1. RuSi in Pm-3m, He at a vacancy trap on the Si sublattice: PBEsol on rescaled r²SCAN geometries (remark: not checked against measurements) log₁₀ cv for 50% He trapping at 100 °C (cv in vacancies per host atom) -59.6, log₁₀ cv for 50% He trapping at 400 °C (cv in vacancies per host atom) -32.9, log₁₀ cv for 50% He trapping at 800 °C (cv in vacancies per host atom) -20.5
2. Ni3Al in Pm-3m, He trapped at a vacancy of Al: PBEsol on rescaled r²SCAN geometries (remark: not checked against measurements; run without spin, though r2SCAN would give the crystal moments) log₁₀ cv for 50% He trapping at 100 °C (cv in vacancies per host atom) -34.5, log₁₀ cv for 50% He trapping at 400 °C (cv in vacancies per host atom) -19.1, log₁₀ cv for 50% He trapping at 800 °C (cv in vacancies per host atom) -12.0